First-principles data

ordered Mg$_{0.25}$Cd$_{0.5}$Zn$_{0.25}$As (P2$_{1}$, monoclinic)
functional: r2SCAN
D$_{calc}$: 5.69 g/cm3
E$_{hull}$ (compound itself excluded from the hull): 69 meV/atom
cohesive energy E$_{c}$: 2.36 eV/atom

BiTe$_{2}$ (P$\bar{3}$m1, trigonal)
functional: G₀W₀@r²SCAN
G0W0 electron lifetime at 2 eV: 11.6 fs
electron inelastic mean free path λ at 2 eV in the G0W0 approximation: 12.1 nm
electron inelastic mean free path λ at 5 eV in the G0W0 approximation: 2.8 nm
G0W0 quasiparticle lifetime of holes 2 eV below the Fermi level: 4.2 fs
hole IMFP at 2 eV (G0W0): 4.8 nm

Hf$_{2}$Nb$_{9}$Tc (Pmm2, orthorhombic), (0 1 1) surface plane
functional: r2SCAN
surface energy: 2.3 J/m2

In$_{4}$Sn (R$\bar{3}$m, rhombohedral)
functional: r²SCAN+rVV10
net spin moment: 0.0 μ_B/atom

CaTiTa2V2Co2Ru3Sb6 (P3m1)
functional: PBEsol
E$_{form}$: -0.4 eV/atom

Zr$_{6}$RuOs$_{2}$ (I4/mcm, tetragonal), (1 0 1) surface plane
functional: r2SCAN
surface energy: 2.1 J/m2

Na3Li2SrNbNiAs4 (No. 6)
functional: r²SCAN+rVV10
shear modulus: 21 GPa
E: 49 GPa

Be$_{4}$SiAs$_{2}$Se$_{3}$ (I$\bar{4}$m2, tetragonal)
functional: r2SCAN
shear modulus: 59 GPa
E: 143 GPa

Ga4Ti4Ta3NbO24(111) slab (Pm)
functional: r²SCAN+rVV10
surface energy: 1.4 J/m2

Cs$_{2}$Cd$_{4}$ZnSnSe$_{8}$ (C2/c, monoclinic)
functional: r²SCAN+rVV10
bulk modulus K: 32 GPa

CsInTe$_{2}$ (I$\bar{4}$2d, tetragonal)
functional: r²SCAN+rVV10
calculated E$_{gap}$: 1.5 eV
observed: CsInTe2 (I4/mcm): band gap = 2.16 eV

TlBaPbBiAsF5 (P3m1)
functional: rev-vdW-DF2
D$_{calc}$: 6.89 g/cm3
E$_{hull}$ (compound itself excluded from the hull): 38 meV/atom
N(E$_{F}$): 0.03 per eV per atom

Rb$_{3}$TlNd$_{4}$Te$_{8}$ (R$\bar{3}$m, rhombohedral), temperature: 300
functional: Boltzmann equation in r²SCAN+rVV10
BTE-calculated mean phonon thermal conductivity κ$_{ph}$ at 300 K using the r²SCAN functional: 1.03 W m-1 K-1
smallest eigenvalue of the κ$_{L}$ tensor at 300 K (r2SCAN-BTE): 0.90 W m-1 K-1
ratio of maximum to minimum directional lattice thermal conductivity at 300 K from the Boltzmann transport equation with the r2SCAN functional: 1.21
average frequency-normalised phonon broadening at 300 K from r2SCAN including dispersion interactions: 2.6 %

Ca$_{3}$WO$_{6}$ (R3, rhombohedral), temperature: 300
functional: r²SCAN+U
maximum directional κ$_{L}$ at 300 K from the r2SCAN+U phonon Boltzmann transport equation: 5.16 W m-1 K-1
orientation-averaged κ$_{ph}$ at 300 K with all elements monoisotopic (Boltzmann transport, r2SCAN with a Hubbard U correction): 4.79 W m-1 K-1
r2SCAN+U BTE 4ph share of heat-carrying phonon scattering at T = 300 K: 3.8 %
phonon mean free path at 50% cumulative lattice thermal conductivity at 300 K (BTE, r2SCAN+U): 46.4 nm
κ$_{ph}$,a (300 K, r2SCAN+U BTE): 5.16 W m-1 K-1
lattice thermal conductivity along the b axis at 300 K (BTE, r2SCAN+U): 5.16 W m-1 K-1

Sr2ThNb2WO12 (C2/c)
functional: r2SCAN
mean atomic volume: 14 A^3/atom

RuN$_{3}$F$_{2}$ (P$\bar{1}$, triclinic), (0 0 1) surface plane
functional: r²SCAN+rVV10
surface energy: 0.1 J/m2